[LAK on r2SCAN geometries] InGaZnO₄ (amorphous, quench rate = 3 K/ps), O atom (bonded to 1 Ga and 3 Zn; 3.62 Å from the defect) at an O vacancy (charge 0; the missing O was bonded to 3 In and 1 Zn; nearest metals Zn at 1.7 Å, In at 1.8 Å, In at 2.6 Å, In at 3.1 Å and In at 3.3 Å) (remark: such values missed their lab check; a learned potential made the glass; the sign means little, as η is near 1): ¹⁷O quadrupolar coupling constant C_Q = 2.64 MHz